First-principles data

When Lu<sub>5</sub>Zr<sub>2</sub>TiN<sub>8</sub> in P-3m1 is calculated with r2SCAN, the formation energy per atom is -1.92 eV/atom.

We ran r2SCAN on CaMnSiS4 in C2/c and found that its formation energy per atom is -1.30 eV/atom.

We ran r2SCAN on CoTiTe in F-43m and found that its formation energy per atom is -0.36 eV/atom.

We ran r2SCAN on Co<sub>3</sub>CrO<sub>6</sub> in R3 and found that its formation energy per atom is -1.59 eV/atom.

When ThNpO4 in P4/mmm is calculated with r2SCAN+U, the formation energy per atom is -3.96 eV/atom.

We ran r2SCAN on CsHgGaTe3 in C2/c and found that its formation energy per atom is -0.67 eV/atom.

We ran HSE06 on ZnGeCl4 in P21/c and found that its formation energy per atom is -1.04 eV/atom.

We ran r2SCAN+U on copper(I) oxide in Pn-3m and found that its formation energy per atom is -0.57 eV/atom. Experiment gives Cu2O (Pn-3m) a formation enthalpy of -39.8 kcal/mol (298 K).

We ran r2SCAN+rVV10 on Ca3Al4 in Immm and found that its formation energy per atom is -0.27 eV/atom.

We ran r2SCAN on cerium nitride in P6<sub>3</sub>mc and found that its formation energy per atom is -1.52 eV/atom. In experiments on CeN (rock salt, Fm-3m), the formation enthalpy is -326 kJ/mol.

We ran r2SCAN+rVV10 on AlSi8C8N in P3m1 and found that its formation energy per atom is -0.46 eV/atom.

We ran r2SCAN+rVV10 on KNaTa2O6 in R3 and found that its formation energy per atom is -2.94 eV/atom.

We ran r2SCAN+U on CuPtGe<sub>2</sub>O<sub>7</sub> in C2/m and found that its formation energy per atom is -1.34 eV/atom.

We ran r2SCAN on Cs<sub>3</sub>WO<sub>3</sub>N in P2<sub>1</sub>3 and found that its formation energy per atom is -1.78 eV/atom.

When Li3Ti4Ir4CuSi4 in P-43m is calculated with r2SCAN, the formation energy per atom is -0.84 eV/atom.

When nitrosonium hexafluorophosphate in P2<sub>1</sub>3 is calculated with r2SCAN+rVV10, the formation energy per atom is -2.13 eV/atom.

When Cs<sub>2</sub>BaGeCl<sub>6</sub> in Cm is calculated with r2SCAN, the formation energy per atom is -2.05 eV/atom.

When CoTi<sub>4</sub>I<sub>3</sub> in Amm2 is calculated with r2SCAN, the formation energy per atom is -0.48 eV/atom.

We ran r2SCAN on FeCo<sub>4</sub>Ni<sub>3</sub> in R-3m and found that its formation energy per atom is -0.03 eV/atom.

When ZrF<sub>4</sub>·3H<sub>2</sub>O in P-1 is calculated with r2SCAN+rVV10, the formation energy per atom is -2.17 eV/atom. Experimentally, ZrF4(H2O)3 (phase not stated) has a formation enthalpy of -2819.8 kJ/mol (298 K).

We ran r2SCAN+rVV10 on PbCdSiS<sub>4</sub> in Fdd2 and found that its formation energy per atom is -0.77 eV/atom.

When BeAl2Se4 in Fd-3m is calculated with r2SCAN, the formation energy per atom is -0.93 eV/atom.

We ran r2SCAN+rVV10 on BaSr<sub>2</sub>Ti<sub>2</sub>GeO<sub>9</sub> in P4/mmm and found that its formation energy per atom is -3.19 eV/atom.

We ran r2SCAN+rVV10 on Cs<sub>3</sub>WSbTe<sub>3</sub> in Pnma and found that its formation energy per atom is -0.65 eV/atom.